formula & case & method & remark & result \\
\hline
gaseous WH4 & name: tungsten tetrahydride & ωB97X-D3(BJ) & - & zero-point energy 0.694 eV; lowest harmonic wavenumber 589 cm-1; highest harmonic wavenumber 2049 cm-1 \\
(10-10) surface of AlN with one NH$_2$ group bound to each outermost aluminum atom and one hydrogen atom to each outermost nitrogen atom & surface N atom (bonded to 3 Al, and to Hf of the adsorbate; 1.8 Å below the adsorbate-free surface's top heavy atom) beside the adsorbed product of the step N-H* + N-Hf(NH2)3* → (N)2Hf(NH2)2* + NH3 (earlier: HfCl4 binds at N-H and loses Cl as HCl, then NH3 replaces the grafted group's Cl with NH2, releasing HCl (three times)), θ = 1.08 nm⁻² & r²SCAN ΔSCF on r²SCAN+rVV10 geometries & its lab check passed, but had no case like this; the product may have lower forms & core-level N 1s binding energy (from the vacuum level of the adsorbate-free surface, calibrated to one measured line) 400.58 eV; core-level N 1s binding-energy shift (relative to the substrate's own line) -0.29 eV; initial-state part of the N 1s shift (relative to the substrate's own line) -0.28 eV; final-state (screening) part of the N 1s shift (relative to the substrate's own line) -0.01 eV \\
C$_2$H$_4$ adspecies on the Si termination of C54 TiSi$_2$(111) & - & detailed balance with unit sticking on r²SCAN+rVV10//rev-vdW-DF2 & the same calculation in rev-vdW-DF2 missed its lab check on binding energies & log10 of the desorption rate constant in s⁻¹ (200 °C) 6.9; log10 of the desorption rate constant in s⁻¹ (300 °C) 8.7; log10 of the desorption rate constant in s⁻¹ (400 °C) 9.9 \\
lone Ir atom adsorbed on Cu(100) with both in-plane lattice constants expanded by 3% & - & r²SCAN+rVV10 & this method missed its lab check on metal adatoms & adsorption energy from the free atom (negative if bound) -5.148 eV \\